Computed values

At the r2SCAN meta-GGA level, the La-Y-Ru-Ga compound LaYRu₂Ga₂ (P3̄m1, #164) shows an average Bader charge of La of 1.46 e, an average Bader charge of Y of 1.67 e, an average Bader charge of Ru of -1.29 e and an average Bader charge of Ga of -0.27 e.